DFT results

isolated Ni atom on a suspended pristine 1T-HfSe₂ monolayer, TS for passing through the sheet; r²SCAN+rVV10; normal distance to the central plane of the 2D layer: 0.15 Å; QB(Ni): -0.25 e; m_Hirshfeld(Ni): 0.00 Bohr magnetons; total magnetization: 0 Bohr magnetons; shortest Ni–Se interatomic distance: 2.18 Å; shortest Ni–Hf interatomic distance: 2.41 Å
single Bi atom on suspended graphene with a hexavacancy (one C6 ring missing) whose 6 rim atoms are each saturated with one H, as adsorbed; r²SCAN+rVV10 (remark: this method missed its lab check); normal distance to the central plane of the 2D layer: 2.83 Å
Al adatom on a free-standing 1T-PtS₂ monolayer with a nearest-neighbour S divacancy across the layer, one vacancy in the top and one in the bottom face, in the ground-state configuration; r²SCAN+rVV10 (remark: a lower state that displaces an atom of the sheet isn't counted); normal distance to the central plane of the 2D layer: 0.68 Å; QB(Al): 2.33 e; m_Hirshfeld(Al): 0.00 Bohr magnetons; total magnetization: 1 Bohr magnetons; shortest Al–S interatomic distance: 2.22 Å; shortest Al–Pt interatomic distance: 2.29 Å
one Cr atom on unsupported monolayer 1H-MoS₂ with a 21.8° tilt boundary of pentagon-heptagon pairs, S-S bonded, in the ground-state configuration; r²SCAN+rVV10; normal distance to the central plane of the 2D layer: 0.00 Å; QB(Cr): 1.01 e; m_Hirshfeld(Cr): 2.41 Bohr magnetons; total magnetization: 0 Bohr magnetons; shortest Cr–S interatomic distance: 2.24 Å; shortest Cr–Mo interatomic distance: 2.68 Å
one Ni atom on free-standing graphene with a 555-777 divacancy, TS for passing through the sheet; r²SCAN+rVV10; normal distance to the central plane of the 2D layer: 0.01 Å; QB(Ni): 0.60 e; shortest Ni–C interatomic distance: 1.73 Å; structural deformation energy of the sheet: 5.53 eV
one Cd atom on free-standing monolayer 1H-MoSe2 with one Mo vacancy, where it lands; r²SCAN+rVV10 (remark: this method missed its lab check); normal distance to the central plane of the 2D layer: 0.00 Å
one Sn atom on free-standing pristine graphene, where it lands; r²SCAN+rVV10 (remark: this method missed its lab check); normal distance to the central plane of the 2D layer: 2.81 Å
one Rh atom on substrate-free graphene with a complex of one C vacancy and 3 N substitutionals on its rim sites, TS for passing through the sheet; r²SCAN+rVV10; normal distance to the central plane of the 2D layer: 0.84 Å; QB(Rh): 0.78 e; m_Hirshfeld(Rh): 0.00 Bohr magnetons; total magnetization: 0 Bohr magnetons; shortest Rh–N interatomic distance: 1.80 Å; shortest Rh–C interatomic distance: 2.29 Å
Mg adatom on a free-standing 1T-PtSe₂ monolayer with a nearest-neighbour Se divacancy across the layer, one vacancy in the top and one in the bottom face, TS for passing through the sheet; r²SCAN+rVV10; normal distance to the central plane of the 2D layer: 0.01 Å; QB(Mg): 1.64 e; m_Hirshfeld(Mg): 0.00 Bohr magnetons; total magnetization: 0 Bohr magnetons; shortest Mg–Se interatomic distance: 2.44 Å; shortest Mg–Pt interatomic distance: 2.51 Å
one Ru atom on free-standing pristine monolayer h-BN, at 4% biaxial tension, as adsorbed; r²SCAN+rVV10 (remark: this method missed its lab check); normal distance to the central plane of the 2D layer: 1.73 Å
one W atom on free-standing monolayer 1T-TiS2 with two S vacancies, one in each face and as close as they can be, at its deepest site; r²SCAN+rVV10 (remark: a lower state that displaces an atom of the sheet isn't counted); normal distance to the central plane of the 2D layer: 0.62 Å; QB(W): 1.16 e; m_Hirshfeld(W): 0.23 Bohr magnetons; total magnetization: 4 Bohr magnetons; shortest W–S interatomic distance: 2.35 Å; shortest W–Ti interatomic distance: 2.60 Å
one He atom on free-standing graphene with a six-atom hole (one ring) whose 6 rim atoms are replaced by N, in its physisorption well; r²SCAN+rVV10; d⊥ from the sheet midplane: 1.90 Å; lateral separation from the defect centre: 0.02 Å; Bader effective charge of He: -0.01 e; minimum He(guest)–N(sheet) distance: 3.40 Å; maximum displacement d_max of any atom in the sheet: 0.00 Å; total spin moment Ms: 0.00 Bohr magnetons
one Y atom on free-standing pristine monolayer h-BN, where it lands; r²SCAN+rVV10 (remark: this method missed its lab check); normal distance to the central plane of the 2D layer: 2.36 Å
isolated V atom on a suspended pristine 1T-TiS₂ monolayer, as adsorbed; r²SCAN+rVV10 (remark: this method missed its lab check); normal distance to the central plane of the 2D layer: 2.36 Å
one Rh atom on free-standing pristine monolayer h-BN, at 2% biaxial tension, TS for passing through the sheet; r²SCAN+rVV10; normal distance to the central plane of the 2D layer: 0.08 Å; QB(Rh): 0.05 e; m_Hirshfeld(Rh): 0.69 Bohr magnetons; total magnetization: 1 Bohr magnetons; shortest Rh–B interatomic distance: 1.90 Å; shortest Rh–N interatomic distance: 1.94 Å
isolated Ca atom on a suspended pristine 1T-HfSe₂ monolayer, TS for passing through the sheet; r²SCAN+rVV10; normal distance to the central plane of the 2D layer: 0.00 Å; QB(Ca): 1.34 e; shortest Ca–Se interatomic distance: 2.80 Å; shortest Ca–Hf interatomic distance: 2.85 Å; structural deformation energy of the sheet: 4.22 eV
one W atom on free-standing monolayer h-BN with a single B vacancy, at 2% biaxial tension, where it lands; r²SCAN+rVV10 (remark: this method missed its lab check); normal distance to the central plane of the 2D layer: 1.15 Å
single Al adatom on suspended graphene with one C vacancy, biaxially stretched by 4%, TS for passing through the sheet; r²SCAN+rVV10; normal distance to the central plane of the 2D layer: 0.00 Å; QB(Al): 2.37 e; m_Hirshfeld(Al): 0.08 Bohr magnetons; total magnetization: 1 Bohr magnetons; shortest Al–C interatomic distance: 1.78 Å; structural deformation energy of the sheet: 0.65 eV
one Mo atom on free-standing monolayer 1H-MoS2 with a 21.8° tilt boundary of pentagons and heptagons, with Mo-Mo bonds, as adsorbed; r²SCAN+rVV10 (remark: this method missed its lab check); normal distance to the central plane of the 2D layer: 1.51 Å
one Zn atom on free-standing monolayer 1H-WSe2 with two Se vacancies, one in each face and as close as they can be, where it lands; r²SCAN+rVV10 (remark: this method missed its lab check); normal distance to the central plane of the 2D layer: 2.31 Å
free-standing h-BN monolayer with one B vacancy, the 3 atoms bordering it swapped for O, plus one Cr adatom, TS for passing through the sheet; r²SCAN+rVV10; normal distance to the central plane of the 2D layer: 1.37 Å; QB(Cr): 0.84 e; m_Hirshfeld(Cr): 4.53 Bohr magnetons; total magnetization: 4 Bohr magnetons; shortest Cr–O interatomic distance: 1.92 Å; structural deformation energy of the sheet: 4.03 eV
one Na atom on free-standing monolayer 1H-MoSe2 with two Se vacancies, one in each face and as close as they can be, where it lands; r²SCAN+rVV10 (remark: this method missed its lab check); normal distance to the central plane of the 2D layer: 2.86 Å
one Hf atom on defect-free freestanding single-layer 1H-TaS₂, as adsorbed; rev-vdW-DF2 (remark: the same calculation in r2SCAN+rVV10 missed its lab check); normal distance to the central plane of the 2D layer: 2.41 Å
one Cr atom on defect-free freestanding single-layer 1H-WS₂, as adsorbed; r²SCAN+rVV10 (remark: this method missed its lab check); normal distance to the central plane of the 2D layer: 3.21 Å
one Ni atom on free-standing monolayer 1H-MoSe2 with two Se vacancies, one in each face and as close as they can be, where it lands; r²SCAN+rVV10 (remark: this method missed its lab check); normal distance to the central plane of the 2D layer: 1.77 Å
Ru adatom on free-standing 1H-MoTe₂ monolayer with a Mo monovacancy, as adsorbed; r²SCAN+rVV10 (remark: this method missed its lab check); normal distance to the central plane of the 2D layer: 0.00 Å
Sn adatom on free-standing 1H-MoS₂ monolayer with a Mo monovacancy, TS for passing through the sheet; r²SCAN+rVV10; normal distance to the central plane of the 2D layer: 1.73 Å; QB(Sn): 1.33 e; m_Hirshfeld(Sn): 0.00 Bohr magnetons; total magnetization: 0 Bohr magnetons; shortest Sn–S interatomic distance: 2.34 Å; structural deformation energy of the sheet: 1.59 eV
single Pd adatom on suspended graphene with one C vacancy, biaxially stretched by 4%, TS for passing through the sheet; r²SCAN+rVV10 (remark: the saddle is unconfirmed); normal distance to the central plane of the 2D layer: 0.00 Å; QB(Pd): 0.35 e; m_Hirshfeld(Pd): 0.00 Bohr magnetons; total magnetization: 0 Bohr magnetons; shortest Pd–C interatomic distance: 1.83 Å; structural deformation energy of the sheet: 0.67 eV
one Ir atom on defect-free freestanding single-layer 1H-NbS₂, TS for passing through the sheet; rev-vdW-DF2; normal distance to the central plane of the 2D layer: 0.07 Å; QB(Ir): -0.06 e; m_Hirshfeld(Ir): 0.00 Bohr magnetons; total magnetization: 0 Bohr magnetons; shortest Ir–S interatomic distance: 2.29 Å; shortest Ir–Nb interatomic distance: 2.32 Å
one Ne atom on free-standing monolayer 1H-MoS2 with one Mo vacancy, at the saddle point for passage through the sheet; r²SCAN+rVV10; d⊥ from the sheet midplane: 1.58 Å; lateral separation from the defect centre: 0.00 Å; Bader effective charge of Ne: -0.06 e; minimum Ne(guest)–S(sheet) distance: 2.43 Å; average in-plane displacement of the opening's nearest atoms away from the guest: 0.52 Å; maximum displacement d_max of any atom in the sheet: 0.58 Å
one Mn atom on defect-free freestanding single-layer 1H-MoSe₂, as adsorbed; r²SCAN+rVV10 (remark: this method missed its lab check); normal distance to the central plane of the 2D layer: 3.34 Å
Ag adatom on a free-standing 1T-ZrS₂ monolayer with a nearest-neighbour S divacancy across the layer, one vacancy in the top and one in the bottom face, as adsorbed; r²SCAN+rVV10 (remark: this method missed its lab check); normal distance to the central plane of the 2D layer: 1.72 Å